When Sb2Po2Se (P-3m1) is calculated with r2SCAN+D4, the shear modulus is 15 GPa and the Young's modulus is 39 GPa.

When SrTe (#194) is calculated with r2SCAN, the shear modulus is 21 GPa and the Young's modulus is 53 GPa.

When FeRhO3 (#160) is calculated with r2SCAN+U, the shear modulus is 85 GPa and the Young's modulus is 226 GPa.

We ran r2SCAN on KCd2MnO4(OH)4 (#2) and found that its shear modulus is 11 GPa and its Young's modulus is 28 GPa.

We ran r2SCAN+U on Mn3AlO6 (#206) and found that its shear modulus is 99 GPa and its Young's modulus is 254 GPa.

When Hf2Zn (#139) is calculated with r2SCAN, the shear modulus is 65.3 GPa and the Young's modulus is 165 GPa.

We ran r2SCAN on Co4Sn (#87) and found that its shear modulus is 63 GPa and its Young's modulus is 167 GPa.

We ran r2SCAN on Cr6PdGa4 (#139) and found that its shear modulus is 71 GPa and its Young's modulus is 161 GPa.

We ran r2SCAN on Sc2Zr9TiB24 (#191) and found that its shear modulus is 239 GPa and its Young's modulus is 536 GPa.

When CuZnO2 (#12) is calculated with r2SCAN+U, the shear modulus is 59 GPa and the Young's modulus is 156 GPa.

When Mn4RhIr (P4/mmm) is calculated with r2SCAN, the shear modulus is 80 GPa and the Young's modulus is 203 GPa.

When LiCo3C (#221) is calculated with PBEsol, the shear modulus is 106 GPa and the Young's modulus is 272 GPa.

We ran r2SCAN+U on Mn2FeReO6 (#146) and found that its shear modulus is 58 GPa and its Young's modulus is 155 GPa.

When Mg2NbN3 (#136) is calculated with r2SCAN, the shear modulus is 39 GPa and the Young's modulus is 104 GPa.

When NbMn3Al9 (#194) is calculated with r2SCAN, the shear modulus is 61 GPa and the Young's modulus is 152 GPa.

When ZrOSe (#129) is calculated with r2SCAN+rVV10, the shear modulus is 46 GPa and the Young's modulus is 111 GPa.

We ran r2SCAN on Fe2TaAl (#8) and found that its shear modulus is 97 GPa and its Young's modulus is 244 GPa.

When Ag2CdSiS4 (#121) is calculated with r2SCAN+rVV10, the shear modulus is 15 GPa and the Young's modulus is 43 GPa.

We ran r2SCAN+U on MgW3O8 (#10) and found that its shear modulus is 98 GPa and its Young's modulus is 253 GPa.

When Ti5Cu8Ga3 (#221) is calculated with r2SCAN, the shear modulus is 44.6 GPa and the Young's modulus is 122 GPa.

We ran r2SCAN+rVV10 on GeSb4Se4 (#166) and found that its shear modulus is 18 GPa and its Young's modulus is 45 GPa.

When Fe4Rh3Pd (#229) is calculated with r2SCAN, the shear modulus is 51 GPa and the Young's modulus is 141 GPa.

When Ca2CoAlO5 (#14) is calculated with r2SCAN+U, the shear modulus is 68 GPa and the Young's modulus is 175 GPa.

When RbNbO3 (#2) is calculated with r2SCAN, the shear modulus is 22 GPa and the Young's modulus is 56 GPa.